{"compound": "MgCd2S2Se", "space_group": "#44", "method": "PET-OMAD-S (machine-learned potential)", "compression modulus [GPa]": 55}
{"compound": "Ca2Pd2Mg", "space_group": "#71", "method": "HSE", "electronic DOS in a window of about ±0.2 eV centered on the Fermi energy [states/eV per atom]": 0.349}
{"compound": "Zn2Pb2BiAsSb2", "space_group": "#1", "method": "HSE", "electronic DOS in a window of about ±0.4 eV centered on the Fermi energy [states/eV per atom]": 0.084, "enthalpy of mixing ΔH_mix from the Cc end members ZnPbAsSb and ZnPbBiSb [meV/atom]": 4.749}
{"compound": "Heusler MnCo2Sb", "space_group": "#225", "method": "r²SCAN", "total magnetic moment per atom [μ_B/atom]": 1.50}
{"compound": "ilmenite-type sodium manganese trichloride", "method": "SevenNet-l3i5 (machine-learned potential)", "min. optical phonon freq. at Γ (imag. as negative) [cm^-1]": 78.37}
{"compound": "ordered YCuGe0.5Sn0.5", "space_group": "#156", "method": "PET-OMAD-S (machine-learned potential)", "min. optical phonon freq. at Γ (imag. as negative) [cm^-1]": 104.5}
{"compound": "Ag3O2", "space_group": "#166", "method": "SCAN+rVV10", "electronic DOS in a window of about ±0.4 eV centered on the Fermi energy [states/eV per atom]": 0.526}
{"compound": "Au3VTe4", "space_group": "#215", "system": "keeping the Ag3VTe4 lattice", "method": "GGA-PBEsol", "remark": "without LO-TO splitting", "highest phonon wavenumber at q = 0 (without LO–TO splitting) [cm^-1]": 243}
{"compound": "ordered Ga0.75Al0.25As0.5Sb0.5", "space_group": "#160", "method": "r²SCAN", "min. optical phonon freq. at Γ (imag. as negative) [cm^-1]": 42.17}
{"compound": "hexagonal mercury(II) oxide", "method": "rVV10", "remark": "without LO-TO splitting", "highest phonon wavenumber at q = 0 (without LO–TO splitting) [cm^-1]": 510}
{"compound": "LiTaIrAl", "space_group": "F-43m", "system": "at 4 GPa", "method": "r²SCAN", "static dielectric constant κ": 30.1}
{"compound": "Rn", "space_group": "#194", "system": "at a pressure of 3 GPa", "method": "rVV10", "min. optical phonon freq. at Γ (imag. as negative) [cm^-1]": 31.41}